Computed values

MnRh2Al3 (space group P4/mmm), +1.5% biaxial strain in the (001) plane, other dimensions held
functional: SevenNet-0 (machine-learned potential)
energy relative to the unstrained structure: 5.126 meV per atom
average of the two in-plane principal stresses (tension taken as positive): 4.125 GPa

Mg<sub>3</sub>Nb<sub>2</sub>O<sub>8</sub> (space group C2/m, #12), [001] axis strained by -4.5%, remaining dimensions unchanged
functional: LDA
energy relative to the unstrained structure: 14.92 meV per atom
stress along the uniaxial loading direction (positive for tension): -8.899 GPa